Computed values

Formula; System; Theory; Remark; Thermochemical threshold at 0 K [eV]
gas-phase dissociative ionization e⁻ + Pt(CO)2(NCMe) → Pt(CO)2 + MeCN⁺ + 2 e⁻; NCMe: acetonitrile; r²SCAN-D4//ωB97X-D3(BJ); not checked against measurements; 12.22
dissociative electron capture by gaseous Ga(CF₃)₃ to form the Ga(CF₃)₂⁻ anion and neutral CF₃; -; B2GP-PLYP-D3(BJ)//ωB97X-D3(BJ); not checked against measurements; 0.11
gas-phase dissociative electron attachment e⁻ + IrCp(C4H6) → Ir(C4H6)⁻ + Cp; ligand: butadiene; ωB97M-V//ωB97X-D3(BJ); not checked against measurements; 4.48
dissociative electron capture by gaseous In(NCO)₃ to form the In(NCO)₂⁻ anion and neutral NCO; -; r²SCAN-D4//ωB97X-D3(BJ); not checked against measurements; -0.09
gas-phase dissociative electron attachment e⁻ + SiCl2(NHMe2) → SiCl(NHMe2)⁻ (as loosely held pieces) + Cl; -; B2GP-PLYP-D3(BJ)//ωB97X-D3(BJ); not checked against measurements; 4.02
gas-phase dissociative electron attachment e⁻ + ZrCl3(OMe) → ZrCl2(OMe)⁻ + Cl; -; PBE0-D3(BJ)//ωB97X-D3(BJ); not checked against measurements; 4.16
the gas-phase dissociative ionization e⁻ + WH2F3 → WHF3 + H⁺ + 2 e⁻; -; r²SCAN-D4//ωB97X-D3(BJ); not checked against measurements; 15.87
gas-phase dissociative electron attachment e⁻ + Zr(SiH3)(OMe)3 → Zr(OMe)3 + SiH3⁻; -; r²SCAN-D4//ωB97X-D3(BJ); not checked against measurements; 1.21
the gas-phase dissociative electron attachment e⁻ + GeMe3(OPh) → GeMe2(OPh) + CH3⁻; -; ωB97M-V//ωB97X-D3(BJ); not checked against measurements; 3.36
gas-phase dissociative ionization e⁻ + GaH2(NMe3) → GaH2 + NMe3⁺ + 2 e⁻; -; r²SCAN-D4//ωB97X-D3(BJ); not checked against measurements; 8.44
the gas-phase dissociative electron attachment e⁻ + AlCl(NH3) → Al(NH3)⁻ (as loosely held pieces) + Cl; -; B2GP-PLYP-D3(BJ)//ωB97X-D3(BJ); not checked against measurements; 5.09
reaction Bi(SH)₃(g) + e⁻ → Bi(SH)₂(g) + SH⁺(g) + 2e⁻; -; PBE0-D3(BJ)//ωB97X-D3(BJ); not checked against measurements; 12.69
electron-attachment-induced fragmentation of vapor-phase WH₂F into WH₂⁻ and neutral F; -; B2GP-PLYP-D3(BJ)//ωB97X-D3(BJ); not checked against measurements; 5.22
the gas-phase ion-pair formation e⁻ + Mo(CO)(N2) → Mo(CO)⁻ + N2⁺ + e⁻; -; B2GP-PLYP-D3(BJ)//ωB97X-D3(BJ); "not checked against measurements; a ground state's spin is unsure"; 15.63
the gas-phase ion-pair formation e⁻ + iPr-fmd → (CH3)2CHNCHNC(CH3)2⁺ + H⁻ + e⁻; parent molecule: the neutral radical of the N,N'-diisopropylformamidinato ligand; PBE0-D3(BJ)//ωB97X-D3(BJ); not checked against measurements; 8.76
gas-phase dissociative ionization e⁻ + ZnMe(NHtBu) → ZnMe + NHtBu⁺ (rearranged) + 2 e⁻; -; ωB97M-V//ωB97X-D3(BJ); not checked against measurements; 8.29
the gas-phase dissociative electron attachment e⁻ + Hf(MeCp)Me → Hf(MeCp) + CH3⁻; -; ωB97M-V//ωB97X-D3(BJ); "not checked against measurements; spin-contaminated"; 3.08
gas-phase BH⁺ production via e⁻ + BH(PH₃) → BH⁺ + PH₃ + 2e⁻; -; PBE0-D3(BJ)//ωB97X-D3(BJ); not checked against measurements; 10.91
gas-phase dissociative ionization e⁻ + Mo(EtCp)2H2 → Mo(EtCp)2H⁺ + H + 2 e⁻; -; B2GP-PLYP-D3(BJ)//ωB97X-D3(BJ); "not checked against measurements; a ground state's spin is unsure"; 8.75
gas-phase ion-pair formation e⁻ + CuCp(NH3) → Cu(NH3)⁺ + Cp⁻ + e⁻; -; PBE0-D3(BJ)//ωB97X-D3(BJ); not checked against measurements; 7.22
the gas-phase dissociative electron attachment e⁻ + Fe(CO)3(SMe2) → Fe(CO)2(SMe2)⁻ + CO; -; ωB97M-V//ωB97X-D3(BJ); "not checked against measurements; a ground state's spin is unsure; spin-contaminated"; 0.81
the gas-phase dissociative ionization e⁻ + n-C4H10 → CH3CHCH2CH3 + H⁺ + 2 e⁻; parent molecule: butane; B2GP-PLYP-D3(BJ)//ωB97X-D3(BJ); this method's mean absolute error is over its lab check's limit; 17.64
process SiHF(g) + e⁻ → SiH(g) + F⁺(g) + 2e⁻; -; ωB97M-V//ωB97X-D3(BJ); not checked against measurements; 23.65
gas-phase dissociative electron attachment e⁻ + MoCl5(SMe) → MoCl4(SMe) + Cl⁻; -; ωB97M-V//ωB97X-D3(BJ); "not checked against measurements; spin-contaminated"; -2.48